First-principles data

compound; space group; system; theory; remark; isotropic hf interaction constant a of ⁶⁹Ga [MHz]; axial hyperfine coupling constant b of ⁶⁹Ga (with A∥ = a + 2b) [MHz]
GaN (gallium nitride); -; Li replacing Ga (LiGa), charge +1, spin 3/2, about Cs symmetry, nucleus: Ga with 4 N at 1.92 to 1.95 Å, 1.95 Å from the atom with the most spin, mean of 4 alike; DD-PBE0 on HSE06 geometries; "a lower, rearranged state exists; the ground state is unsure; the isotropic part lacks core polarization"; -34.2; 0.76
monoclinic gallium oxide; -; Cr replacing Ga (CrGa), charge +1, spin 1, on the Ga site with 6 O at a mean 2.00 Å, about Cs symmetry, nucleus: Ga with 6 O at 1.93 to 2.12 Å, 3.14 Å from the atom with the most spin, mean of 2 alike; PBEsol on HSE06 geometries; the isotropic part lacks core polarization; 21.1; 1.01
InGaZnO4; P2/m; Al on Ga's site next to N on O's site, Ga and Zn ordered in rows, charge +2, spin 1/2, on the O site with 2 Ga and 2 Zn at a mean 1.99 Å, about Cs symmetry, nucleus: Ga with 5 O at 1.87 to 2.17 Å, 4.23 Å from the atom with the most spin, mean of 2 alike; r2SCAN on HSE06 geometries; "the isotropic part lacks core polarization; in a test radical the isotropic part was over 25% off the all-electron value"; -3.24; 0.19